Crystal & Symmetry & System & Theory & Remark & Result \\
\hline
Zn8MoTa3 & P3m1, no. 156 & neutral Zn vacancy (V_Zn) (site 4 of 4), supercell size: 36 atoms & r²SCAN & - & density of states within about 0.4 eV of the Fermi level 0.445 states/eV per atom \\
Sn4Ga6PdCuCa6 & P-62m, no. 189 & - & PET-MAD-S 1.6 (machine-learned potential) & - & volume 22.8 Å³/atom \\
cesium tin fluoride (CsSnF3) & Pnma, no. 62 & (010) surface, 4.5 Å thick film & r²SCAN & - & ionization energy 5.71 eV \\
δ-Al3Pd2 & - & (11-20) surface, 8.4 Å thick film & HSE & - & calculated band gap 0.00 eV \\
SiSbTe3 & R-3, no. 148 & - & rev-vdW-DF2 & - & mean electron effective mass 0.10 m_e \\
Sr2Au3Al6 & P-62m & (10-10) surface, 6.9 Å film & r²SCAN & doubtful & density of states within about 0.2 eV of the Fermi level 0.564 states/eV per atom \\
TaPd3 & - & (10-10) film, about 14 Å thick ({10-10} on the underlying hexagonal axes), with Au for the outermost Pd & HSE & - & calculated band gap 0.00 eV \\
Ga7Zn5La & C2, no. 5 & - & r²SCAN & doubtful & density of states within about 0.4 eV of the Fermi level 0.336 states/eV per atom \\
Zn2Au3Ti & P4/mmm, no. 123 & (110) surface, 10.8 Å thick film & GGA-PBEsol & doubtful & spin polarisation near the Fermi level 4.04 % \\
Al3CuMg3Ge2 & P31m, no. 157 & - & HISS & - & density of states within about 0.4 eV of the Fermi level 0.207 states/eV per atom \\
MgHgZn2Te4 & P3m1 & neutral Hg-on-Mg antisite, 32-atom cell, from the pure elements & PET-OMat-S+D3(BJ) (machine-learned potential) & - & formation energy 1.45 eV \\
beta-gallium nitride & - & substitutional Au impurity at the Ga site (Au_Ga), 1 out of 16 & PBEsol+SOC & - & net spin moment of the cell 1.957 μB; largest spin moment on one atom 0.503 μB; largest orbital moment on one atom, in size 0.177 μB \\
SnFe5 & C2/m, no. 12 & (110) surface, 14.2 Å thick film & HSE & - & density of states within about 0.2 eV of the Fermi level 0.277 states/eV per atom; spin polarisation near the Fermi level -25.31 %; largest spin moment on one atom 3.104 μB \\
Ni3In4 & C2/m & (001) surface, 4.9 Å film & BLYP & - & work function 3.60 eV \\
SnZrSe4 & Cmc21, no. 36 & 2D form, 1L & HSE12s & - & calculated band gap 1.45 eV \\
BiCuO2 & C2/m, no. 12 & (010) surface, 9.0 Å thick film & HSE & - & calculated band gap 2.02 eV \\